First-principles data

[r2SCAN+rVV10] In2CrTe4 (P-3m1): net moment μ_net of the free-standing layer = 4 μB per formula unit, monolayer thickness between outermost atomic centers = 11.04 angstrom, layer strain upon isolation from the bulk = 0.0 %, center-to-center distance between adjacent layers in the bulk = 14.39 angstrom, minimum interlayer atom–atom distance = 4.16 angstrom